Computed values

Crystal	Space group	Case	Method	Lowest optical phonon at the zone centre (negative if imaginary) [cm⁻¹]
CaH₂Pd	R3̄m, No. 166	-	PET-OMat-S (machine-learned potential)	125.9
HgW₃	Pm3̄n, No. 223	-	PBEsol	64.28
ordered Nb₀.₅Ta₀.₅SiC₂	P3m1, No. 156	-2.4% uniaxial strain along [11-20], other dimensions held	PET-OMAD-S (machine-learned potential)	66.94
Cu5Ga	Cmmm	+2% biaxial strain in the (001) plane, other dimensions held	HSE06	115.5